Calculated properties

formula	space group	case	theory	remark	result
orthorhombic CuLa2O4	-	nitrogen-for-oxygen substitution (6-fold site), on 1 of 16 sublattice sites	GGA-PBEsol	-	substitution energy E_sub 3.89 eV
monoclinic MnNiS4 (manganese nickel sulfide)	C2/m	-	MS-PBEl	-	magnetic moment per atom 0.47 μB/atom
monoclinic CoGeSc2Si	C2/m	(001) surface, t_film = 8.3 Å	GAM	-	work function Φ 3.25 eV
inverse spinel Fe2NiO4	Imma	cobalt-for-nickel substitution, on 1 of 4 sublattice sites	GGA-PBEsol	doubtful	density of states within about 0.4 eV of the Fermi energy 0.594 states/eV per atom; DOS spin polarization near E_F -83.66 %; net μ_spin per cell 17 μB; maximum site-projected spin moment 3.235 μB
cubic LiCu2Si (lithium copper silicide)	Fm-3m	iron-for-copper substitution, on 1 of 16 sublattice sites	GGA-PBEsol	-	substitution energy E_sub 0.19 eV
Hf2Pt2AlSb	I-42d	(110) surface, 4.4 Å film	HLE16	-	work function Φ 4.37 eV
Fe2Ge	I4/mmm	(001) surface, 11.6 Å film	r²SCAN	-	magnetic moment per atom 1.76 μB/atom
monoclinic TaTe2	C2/m	-	r2SCAN-L	-	density of states within about 0.4 eV of the Fermi energy 0.408 states/eV per atom